Calculated properties

| Crystal | Space group | System | Method | Calculated energy gap [eV] |
|---|---|---|---|---|
| GaAl3N2P2 | P3m1 | +1.5% biaxial strain in the (11-20) plane | HSE06 hybrid DFT | 0.00 |